Simulation summary

CoPt$_2$Pd in P$\bar{1}$ | vdW-DF-cx | magnetic moment 0.69 μB per atom
In$_4$GaAs$_5$ in Imm2 | rev-vdW-DF2 (remark: doubtful: it includes the strain energy of another functional's geometry) | formation energy from the elements -0.20 eV per atom
Pb$_3$SiO$_8$ in Immm | B3LYP+SOC | theoretical E$_g$ 0.95 eV
LuInTa$_2$O$_8$ in Cm | hybrid DFT (HSE06) | theoretical direct gap E$_g$,dir 6.041 eV
MgCdZnSe$_3$ in Cm | hybrid DFT (HSE06) | theoretical E$_g$ 2.15 eV
TiV3CN3 in Pm-3m | DFT (r2SCAN) | formation energy from the elements -1.21 eV per atom
Au2HPS4 in P1 | DFT (r2SCAN) (remark: without LO-TO splitting) | highest Γ-point phonon frequency 2609 1/cm
LiBaAs in P6$_3$/mmc | DFT (PBEsol) (remark: doubtful) | static dielectric constant 30.4
Ga$_3$PAsSb in P3m1 | PET-MAD-S 1.6 (machine-learned potential) | bulk modulus B$_0$ 62 GPa
W$_2$PtNi in Pmm2 | HISS | volume 14.0 A^3/atom
IrCu2 in Immm | DFT (PBEsol) | volume 12.5 A^3/atom
TiNi$_2$Ge in P6$_3$/mmc | hybrid DFT (HSE06) (remark: doubtful: it includes the strain energy of another functional's geometry) | formation energy from the elements -0.57 eV per atom